formula & system & functional & remark & result \\
\hline
oxygen vacancy in amorphous indium–gallium–zinc oxide (In:Ga:Zn atomic ratio 5:1:3) & site-averaged (4 sites), O site coordinated by 3 In + 1 Zn & HSE06 & a learned potential made the glass; probably too shallow; leaves out levels buried in the valence band; some of its traps are shallow in r2SCAN, and may ionise in a larger cell & occupied Kohn–Sham defect level relative to the CBM, q = 0 -0.89 eV \\
amorphous In-Ga-Zn oxide (In:Ga:Zn = 3:1:2) & In atom (bonded to 6 O; 3.96 Å from the defect) at interstitial H (charge -1; as a hydroxyl; nearest metals Ga at 2.4 Å, Ga at 2.5 Å, In at 2.6 Å, In at 2.7 Å and Zn at 3.2 Å) & HSE06 on r²SCAN geometries & such values missed their lab check, which had only other elements; a learned potential made the glass; it may ionize in a larger cell; metals trap two of the electrons, and in HSE06 such forms are almost never as stable as charge +1; the sign means little, as η is near 1 & ¹¹⁵In nuclear quadrupole coupling constant (C_Q) 172 MHz \\
GaP & As-on-Ga substitution ($\mathrm{As_{Ga}}$), charge -1, spin 1/2, about C3v symmetry, nucleus: Ga with 4 P at 2.35 to 2.36 Å, 6.97 Å from the atom with the most spin, mean of 3 alike & HSE06 & - & N↑ − N↓ in the atom's Voronoi cell 0.005 electrons; local s-channel spin population (PAW-sphere projection) 0.002 electrons; integrated p spin density inside the atomic PAW sphere 0.003 electrons \\
fluorinated monoclinic HfO2(-111), with 18.3 F per nm² & one impact of a neutral 25 eV F atom, incident along the normal, aimed at a point 0.1 Å from the highest Hf atom, on a line that passes 0.54 Å from F 1.8 Å above the top and 0.10 Å from Hf at the top, slab at 0 K, at the moment of the greatest force on the projectile & r²SCAN molecular dynamics & one trajectory, not a mean & force acting on the projectile 35.4 eV/Å; distance between the projectile and the nearest F atom 1.11 Å; vertical distance of the projectile below the host's top atom (negative above it) -2.50 Å; E$_k$(projectile) 10.38 eV \\